Computed values

Within r2SCAN, Ag-site Si (Si_{Ag}) in tetragonal silver indium sulfide (1/10 substitution) is found to have a substitution energy E_sub of 2.6 eV.
the CoPdSi (100) surface [#129] (film 7.0 angstroms in thickness) was studied in PBEsol, where its theoretical E_gap equals 0.0 eV.
Within WC, CdCu6La4Sn8Zn [#121] is found to have a volume per atom of 22 Å^3/atom.
PtTa2W [#40] was studied in HSE06, where its density of states within about 0.4 eV of the Fermi energy equals 0.647 states/eV per atom.